DFT results

Cu3Ge in Pm-3m, at 9 GPa / GGA-PBEsol / cell volume per atom 11.6 Å³ per atom
Al3Tl2In2P7 in R3m / r²SCAN / cell volume per atom 23.8 Å³ per atom
Co2EuSb2 in I4/mmm / SevenNet-l3i5 (machine-learned potential) / cell volume per atom 20.5 Å³ per atom
Mg4CdS2Se3 in Imm2 / r2SCAN+rVV10 / cell volume per atom 25.0 Å³ per atom
Cu4PdAg3Hf4 in Amm2 / PET-MAD-S 1.6 (machine-learned potential) / cell volume per atom 16.5 Å³ per atom
PtSnTiS6 in R3 / r2SCAN+D3(BJ) / cell volume per atom 20.7 Å³ per atom
perovskite UKO3 / r2SCANh / cell volume per atom 15.8 Å³ per atom
Mo2TaSi3C6 in P3m1 / PET-OMat-S (machine-learned potential) / cell volume per atom 11.9 Å³ per atom